When CsK₅B₁₂O₂₀Br₂ (#6) is calculated with DFT-r2SCAN, the hole self-trapping energy is 0.41 eV and the separation between the STH level and the top of the valence band is 1.31 eV.
We ran DFT-r2SCAN on CuAlSi₂O₆ (#15) and found that its hole self-trapping energy is 1.05 eV and its separation between the STH level and the top of the valence band is 2.11 eV.